Calculated properties

BaZn(SeO3)2 in P2_1/c, monoclinic
functional: r2SCAN
magnitude of e²qQ/h at the Zn site: 10.6 MHz
highest-frequency Zn NQR line: 3.03 MHz

Sr2CoMoO6 in Fm-3m, cubic
functional: r²SCAN+U
magnitude of e²qQ/h at the Co site: 109 MHz
highest-frequency Co NQR line: 23.3 MHz
EFG tensor eigenvalue V_zz for Mo: 0.078 ×10²¹ V/m²
asymmetry parameter η of the Mo EFG tensor: 0.86
magnitude of e²qQ/h at the Mo site: 0.042 MHz
highest-frequency Mo NQR line: 0.011 MHz

BaCu2Se2 in P-3m1, trigonal
functional: r2SCAN
magnitude of e²qQ/h at the Cu site: 7.92 MHz
highest-frequency Cu NQR line: 3.96 MHz
EFG tensor eigenvalue V_zz for Se: -3.45 ×10²¹ V/m²
asymmetry parameter η of the Se EFG tensor: 0.00

Rb2LiRuBr6 in C2/m, monoclinic
functional: r²SCAN+rVV10
magnitude of e²qQ/h at the Li site: 0.016 MHz
highest-frequency Li NQR line: 0.008 MHz
EFG tensor eigenvalue V_zz for Ru: 17.2 ×10²¹ V/m²
asymmetry parameter η of the Ru EFG tensor: 0.36
magnitude of e²qQ/h at the Ru site: 191 MHz
highest-frequency Ru NQR line: 55.9 MHz

Zr3NiS in Pnma, orthorhombic
functional: r2SCAN
magnitude of e²qQ/h at the S site: 3.48 MHz
highest-frequency S NQR line: 1.96 MHz

Au4GaGe in P4/mmm, tetragonal
functional: r2SCAN
magnitude of e²qQ/h at the Ge site: 1.97 MHz
highest-frequency Ge NQR line: 0.328 MHz

ZnBeS2 in Pmc21
functional: r2SCAN
magnitude of e²qQ/h at the Be site: 0.085 MHz
highest-frequency Be NQR line: 0.048 MHz

C4H14N2O6S2Zn in C2/c, monoclinic
functional: r²SCAN+rVV10
magnitude of e²qQ/h at the Zn site: 7.78 MHz
highest-frequency Zn NQR line: 2.28 MHz
EFG tensor eigenvalue V_zz for S: -21.0 ×10²¹ V/m²
asymmetry parameter η of the S EFG tensor: 0.13
magnitude of e²qQ/h at the S site: 35.2 MHz
highest-frequency S NQR line: 17.6 MHz